[DFT-HSE06] BaSc(PO4)2 (P-3m1): calculated band gap = 0.0 eV
[DFT-HSE06] monoclinic Cs2VCl4F2 (#12): calculated band gap = 3.1 eV
[DFT-HSE06] trigonal Mo3SCl7 (#156): calculated band gap = 2.3 eV
[DFT-r2SCAN] rhombohedral NiPt2In4 (#166): calculated band gap = 0.0 eV